Simulation summary

Measurements on unstrained Pd4Se (P-421c) find a band gap of 0 eV (a metal, no gap). r2SCAN gives tetragonal Pd4Se (space group #114) (+3.6% [001] uniaxial strain) a calculated band gap of 0.00 eV.